Calculated properties

When cubic La2Y2Au3 [I2_13] is calculated with r2SCAN, the Im ε_inter at ħω = 0.5 eV is 83, the Im ε_inter at ħω = 0.75 eV is 61, the Im ε_inter at ħω = 1 eV is 43, the Im ε_inter at ħω = 1.25 eV is 36, the Im ε_inter at ħω = 1.5 eV is 28 and the Im ε_inter at ħω = 2 eV is 16.

When LaZrCu2 [P4/mmm] is calculated with r2SCAN, the Im ε_inter at ħω = 3 eV is 13 and the Im ε_inter at ħω = 5 eV is 7.6.